Computed values

Crystal & Symmetry & System & Theory & Remark & Result & experiment \\
\hline
MgSn2O3 & P21/m & (010) surface, 4.0 Å film & DFT (PBE) & - & ionization potential 4.86 eV & - \\
tetragonal AuAg9In2 & #123 & V_In^0 center, 24-atom cell & DFT (PBEsol) & - & density of states within about 0.4 eV of the Fermi level 0.265 states/eV per atom & - \\
monoclinic HfZrS2Se2 & #8 & - & r2SCAN meta-GGA & - & calculated band gap 0.94 eV & - \\
monoclinic WMoSi4 & #12 & - & r2SCAN meta-GGA & - & formation energy -0.39 eV per atom & - \\
(110) copper surface & - & 3.9 Å film & DFT (PBE) & - & surface energy 1.52 J/m² & Cu (Fm-3m): mean surface energy = 1.73 J/m² (at high temperature, zero creep) \\
(110) antifluorite lithium selenide surface & #225 & 4.3 Å film & DFT (PBE) & - & ionization potential 5.20 eV & - \\
trigonal In2GaAs2Sb & #156 & V_As^0 center (next to 1 Ga and 3 In), 24-atom cell, from the pure elements & revPBE & doubtful: it includes the strain energy of another functional's geometry & formation energy 1.74 eV & - \\
orthorhombic HfW & #65 & - & DFT (PBE) & - & formation energy 0.18 eV per atom & - \\
Si7C & R3 & - & DFT (PBE) & - & volume 16.0 Å³ per atom & - \\
B19 MoIr & Pmma & - & r2SCAN meta-GGA & - & formation energy -0.35 eV per atom & - \\
orthorhombic CoNi3Al4 & #69 & Cd_Al center (site 1 of 3), 12.5% Cd & DFT (PBE) & - & density of states within about 0.4 eV of the Fermi level 0.540 states/eV per atom; spin polarisation near the Fermi level -8.84 %; largest spin moment on one atom 0.561 μB & - \\
rhombohedral BeSiCTe & #160 & sheet, 2 layers & DFT-LDA & - & density of states within about 0.2 eV of the Fermi level 0.192 states/eV per atom & - \\